Simulation summary

According to DFT-HSE06, Mg2Cd2Zn2Se3S3 (space group P1) has a heat of formation of -1.05 eV per atom.
According to PET-OMAD-S (machine-learned potential), Ba₂P (space group Fm3̄m) has a heat of formation of -0.77 eV per atom.
At the SOGGA level, Ga₂Al₄P₃Bi₃ (space group P4̄m2) shows a heat of formation of -0.04 eV per atom.
According to DFT-PBEsol, Sc₂Se₂Te (space group Immm) has a heat of formation of -1.54 eV per atom.